DFT results

With r²SCAN, we obtain for orthorhombic Sn2Rh3La (space group Imma, no. 74) an interband contribution to ε2 at 3 eV of 12 and an interband contribution to ε2 at 5 eV of 7.6. Calculations on tetragonal ZnAuCaGe2 (space group I-4m2, no. 119) with r²SCAN yield an interband contribution to ε2 at 0.5 eV of 10, an interband contribution to ε2 at 0.75 eV of 11, an interband contribution to ε2 at 1 eV of 16, an interband contribution to ε2 at 1.25 eV of 22, an interband contribution to ε2 at 1.5 eV of 20 and an interband contribution to ε2 at 2 eV of 15. With r²SCAN, we obtain for tetragonal Al9HfLi2 (space group P4/mmm, no. 123) an interband contribution to ε2 at 0.5 eV of 52, an interband contribution to ε2 at 0.75 eV of 53, an interband contribution to ε2 at 1 eV of 53, an interband contribution to ε2 at 1.25 eV of 53, an interband contribution to ε2 at 1.5 eV of 51 and an interband contribution to ε2 at 2 eV of 35. Calculations on hexagonal Ga5PdSc3 (space group P-62m, no. 189) with r²SCAN yield an interband contribution to ε2 at 0.5 eV of 23, an interband contribution to ε2 at 0.75 eV of 36, an interband contribution to ε2 at 1 eV of 26, an interband contribution to ε2 at 1.25 eV of 23, an interband contribution to ε2 at 1.5 eV of 22 and an interband contribution to ε2 at 2 eV of 29. Calculations on tetragonal SnAu2Tb2 (space group P4/mbm, no. 127) with r²SCAN yield an interband contribution to ε2 at 3 eV of 14 and an interband contribution to ε2 at 5 eV of 6.0. Calculations on tetragonal AlGa5In (space group P4/mmm, no. 123) with r²SCAN yield an interband contribution to ε2 at 3 eV of 7.9 and an interband contribution to ε2 at 5 eV of 1.5. Calculations on LaCo (space group R-3m) with r²SCAN+rVV10 yield an interband contribution to ε2 at 3 eV of 15 and an interband contribution to ε2 at 5 eV of 5.6. With r²SCAN, we obtain for cubic Rh2ScY (space group Fm-3m, no. 225) an interband contribution to ε2 at 3 eV of 6.6 and an interband contribution to ε2 at 5 eV of 11. Calculations on orthorhombic Ga5PtPdBa (space group Imm2, no. 44) with r²SCAN yield an interband contribution to ε2 at 3 eV of 9.3 and an interband contribution to ε2 at 5 eV of 6.9. Calculations on TaAg2Au8 (space group Immm) with r²SCAN yield an interband contribution to ε2 at 3 eV of 12 and an interband contribution to ε2 at 5 eV of 5.9. Calculations on tetragonal Nb2Ba3O5S2 (space group I4/mmm, no. 139) with r²SCAN yield an interband contribution to ε2 at 0.5 eV of 0.61, an interband contribution to ε2 at 0.75 eV of 3.2, an interband contribution to ε2 at 1 eV of 17, an interband contribution to ε2 at 1.25 eV of 6.7, an interband contribution to ε2 at 1.5 eV of 0.24 and an interband contribution to ε2 at 2 eV of 0.21. With r²SCAN, we obtain for monoclinic CuScSi (space group P2_1/m, no. 11) an interband contribution to ε2 at 0.5 eV of 36, an interband contribution to ε2 at 0.75 eV of 26, an interband contribution to ε2 at 1 eV of 23, an interband contribution to ε2 at 1.25 eV of 23, an interband contribution to ε2 at 1.5 eV of 25 and an interband contribution to ε2 at 2 eV of 22.